Simulation summary

Cu2ZrGe (Cmcm) by r2SCAN -> interband ε2 (3 eV) 15, interband ε2 (5 eV) 10
La3ZnIn2 (P-3m1) by r2SCAN -> interband ε2 (0.5 eV) 35, interband ε2 (0.75 eV) 31, interband ε2 (1 eV) 41, interband ε2 (1.25 eV) 36, interband ε2 (1.5 eV) 31, interband ε2 (2 eV) 23
AgBiSn2Se4 (P2/m) by r2SCAN+rVV10 -> interband ε2 (3 eV) 19, interband ε2 (5 eV) 4.7
Y2AuGa7 (P4mm) by r2SCAN -> interband ε2 (3 eV) 19, interband ε2 (5 eV) 7.2
ScMg5Ag6 (Immm) by r2SCAN -> interband ε2 (0.5 eV) 121, interband ε2 (0.75 eV) 62, interband ε2 (1 eV) 48, interband ε2 (1.25 eV) 32, interband ε2 (1.5 eV) 22, interband ε2 (2 eV) 12
Sc6Ag5Bi (Immm) by r2SCAN -> interband ε2 (0.5 eV) 61, interband ε2 (0.75 eV) 25, interband ε2 (1 eV) 17, interband ε2 (1.25 eV) 17, interband ε2 (1.5 eV) 15, interband ε2 (2 eV) 11
Hf3Zr2TaN6 (C2/m) by r2SCAN -> interband ε2 (3 eV) 1.8, interband ε2 (5 eV) 2.5
SrNiZrS3 (Cmcm) by r2SCAN -> interband ε2 (3 eV) 4.6, interband ε2 (5 eV) 6.0
La4Au2N (I4/mmm) by r2SCAN -> interband ε2 (3 eV) 5.9, interband ε2 (5 eV) 8.2
Cu2Au4AlSb (R-3m) by r2SCAN -> interband ε2 (0.5 eV) 89, interband ε2 (0.75 eV) 74, interband ε2 (1 eV) 51, interband ε2 (1.25 eV) 32, interband ε2 (1.5 eV) 26, interband ε2 (2 eV) 14
Ni2AsSe3 (P-3m1) by r2SCAN+rVV10 -> interband ε2 (0.5 eV) 81, interband ε2 (0.75 eV) 50, interband ε2 (1 eV) 48, interband ε2 (1.25 eV) 37, interband ε2 (1.5 eV) 25, interband ε2 (2 eV) 23
Sr2Zn3Sn (Fmmm) by r2SCAN -> interband ε2 (3 eV) 8.1, interband ε2 (5 eV) 4.2
ScCu6Al (Pm-3) by r2SCAN -> interband ε2 (0.5 eV) 17, interband ε2 (0.75 eV) 12, interband ε2 (1 eV) 20, interband ε2 (1.25 eV) 32, interband ε2 (1.5 eV) 34, interband ε2 (2 eV) 27
ScCu5In7 (Imm2) by r2SCAN -> interband ε2 (3 eV) 15, interband ε2 (5 eV) 5.4
Ag7Zn3Ga2 (Fmmm) by r2SCAN -> interband ε2 (0.5 eV) 120, interband ε2 (0.75 eV) 60, interband ε2 (1 eV) 36, interband ε2 (1.25 eV) 27, interband ε2 (1.5 eV) 20, interband ε2 (2 eV) 15
BaRh5Sb3 (Cmcm) by r2SCAN -> interband ε2 (0.5 eV) 66, interband ε2 (0.75 eV) 42, interband ε2 (1 eV) 32, interband ε2 (1.25 eV) 28, interband ε2 (1.5 eV) 27, interband ε2 (2 eV) 20
Rh3Cu7 (C2/m) by r2SCAN -> interband ε2 (3 eV) 12, interband ε2 (5 eV) 5.0
ordered WTe0.5Se1.5 (Pm) by r2SCAN+rVV10 -> interband ε2 (0.5 eV) 12, interband ε2 (0.75 eV) 13, interband ε2 (1 eV) 14, interband ε2 (1.25 eV) 11, interband ε2 (1.5 eV) 8.7, interband ε2 (2 eV) 6.6
YGe3 (Cmcm) by r2SCAN -> interband ε2 (0.5 eV) 66, interband ε2 (0.75 eV) 44, interband ε2 (1 eV) 44, interband ε2 (1.25 eV) 39, interband ε2 (1.5 eV) 28, interband ε2 (2 eV) 19
YNiB4 (Pbam) by r2SCAN -> interband ε2 (0.5 eV) 51, interband ε2 (0.75 eV) 40, interband ε2 (1 eV) 23, interband ε2 (1.25 eV) 17, interband ε2 (1.5 eV) 12, interband ε2 (2 eV) 12
V2NiRh (P4/mmm) by r2SCAN -> interband ε2 (0.5 eV) 53, interband ε2 (0.75 eV) 37, interband ε2 (1 eV) 34, interband ε2 (1.25 eV) 41, interband ε2 (1.5 eV) 49, interband ε2 (2 eV) 36
Ti2TaC2 (C2/c) by r2SCAN -> interband ε2 (3 eV) 12, interband ε2 (5 eV) 11
YCuSb2 (P4/nmm) by r2SCAN -> interband ε2 (3 eV) 19, interband ε2 (5 eV) 8.4
Zr2Pt (Pnma) by r2SCAN -> interband ε2 (3 eV) 15, interband ε2 (5 eV) 13